{"compound": "the reaction CH2CHC(O)CHCHCHC* + O* → CH2CHC(O)CHCCHC* + OH* on Ni(111)", "method": "harmonic transition-state theory on RPBE//rev-vdW-DF2", "remark": "close to its periodic image, so may depend on the cell's size", "log10 of the forward reaction rate per site in s⁻¹ at unit coverages and 200 °C": -1.7, "log10 of the forward reaction rate per site in s⁻¹ at unit coverages and 300 °C": 0.9, "log10 of the forward reaction rate per site in s⁻¹ at unit coverages and 400 °C": 2.8}
{"compound": "pristine Mo(110)", "system": "C atom (bonded to H and 2 C, and to 2 Mo of the surface) of intact adsorbed hexafluoroacetylacetone (enol), adsorbed at an areal density of 0.89/nm²", "method": "RPBE ΔSCF on r2SCAN+rVV10 geometries", "remark": "not checked against measurements", "core-level C 1s binding-energy shift (relative to C bonded to H and 2 C in gaseous Hhfac, after adding the adsorbate-free surface's work function) [eV]": -2.62}
{"compound": "AlN", "space_group": "P63mc", "system": "ordered alloy with Mg on 1 of 8 Al sites, wurtzite structure, neutral Al7MgN8 cell of symmetry P3m1", "method": "DFT (r2SCAN)", "average lattice constant a (per host unit cell) [Å]": 3.133, "mean cell parameter c, normalised to the host cell [Å]": 5.037, "Mg magnetic moment [μB]": 0.02, "(V_alloy − V_host) per Mg atom [Å^3]": 5.1}
{"compound": "low-density a-InGaZnO4 model with ρ = 4.75 g·cm⁻³", "system": "Ga atom (bonded to 4 O; 3.88 Å from the defect) at an O vacancy holding one H (charge +1; as H on metal; the missing O was bonded to 2 Ga and 1 Zn; nearest metals Zn at 2.0 Å, Ga at 2.5 Å, Ga at 3.3 Å, In at 3.6 Å and In at 3.7 Å)", "method": "DFT (r2SCAN)", "remark": "such values missed their lab check; a learned potential made the glass; includes a lasting rearrangement of the glass; the sign means little, as η is near 1", "⁷¹Ga C_Q [MHz]": 21.2, "asymmetry parameter η of the electric field gradient tensor": 0.98}
{"compound": "Cl-passivated Si(001)-(2×1) with −1.5% biaxial in-plane strain", "system": "reaction H(g) + Cl* → HCl(g) (abstraction by a radical) at a surface Si atom, 2.29 nm² surface cell", "method": "transition-state theory on RPBE//r2SCAN+rVV10", "remark": "r2SCAN+rVV10 missed its lab check on barriers", "decadic logarithm of the rate per available site in 1/s, from the gas phase over the barrier, at 1 Torr and 400 °C": 3.9, "decadic logarithm of the rate per available site in 1/s, from the gas phase over the barrier, at 1 Torr and 600 °C": 4.4, "decadic logarithm of the rate per available site in 1/s, from the gas phase over the barrier, at 1 Torr and 800 °C": 4.7, "decadic logarithm of the rate per available site in 1/s, from the gas phase over the barrier, at 1 Torr and 1000 °C": 4.9}
{"compound": "amorphous SiO2 with 4.1 OH per nm²", "system": "pentakis(dimethylamido)tantalum adsorbed on a full inhibitor layer of bis(dimethylamino)dimethylsilane (bound by SiMe2(NMe2)2 + H* → SiC4H12N* + C2H7N; 2.1 per nm²), less one molecule per cell,, 1.45 nm² cell", "method": "transition-state theory on optB88-vdW//r2SCAN+rVV10", "remark": "not checked against measurements; one patch of a glass that a learned potential made; the reference layer relaxed to a lower form; the slab has a lower form; with estimated vibrations", "Arrhenius activation energy of molecular desorption at 250 °C [eV]": 1.09, "log10 k_des (k_des in s⁻¹) for desorption of the intact molecule at 150 °C": 6.6, "log10 k_des (k_des in s⁻¹) for desorption of the intact molecule at 250 °C": 9.1, "log10 k_des (k_des in s⁻¹) for desorption of the intact molecule at 350 °C": 10.8}
{"compound": "bare Rh(111)", "system": "surface Rh atom (bonded to 9 Rh, and to S of the adsorbate; 0.1 Å above the adsorbate-free surface's top heavy atom; one of 3 alike) beside reacted COS (split into CO (on Rh) and S (on Rh)), coverage 1.01 per nm²", "method": "PBEsol ΔSCF on r2SCAN+rVV10 geometries", "remark": "its lab check passed, but had no case like this; other products may be lower", "BE(Rh 3d5/2) relative to the Fermi edge with single-line experimental calibration [eV]": 307.06, "Rh 3d5/2 binding energy shift relative to the substrate peak [eV]": -0.16}
{"compound": "Zr–Lu pair (neutral atoms, isolated)", "system": "ΔE = E_pair − ΣE_atom, lowest electronic state identified", "method": "scalar-relativistic Hartree-Fock", "remark": "not checked against measurements", "interaction potential at an internuclear distance of 0.35 Å [eV]": 9579.4, "interaction potential at an internuclear distance of 0.4 Å [eV]": 6563.3, "interaction potential at an internuclear distance of 0.45 Å [eV]": 4623.2, "interaction potential at an internuclear distance of 0.5 Å [eV]": 3285.1, "interaction potential at an internuclear distance of 0.6 Å [eV]": 1707.6, "interaction potential at an internuclear distance of 0.7 Å [eV]": 964.0}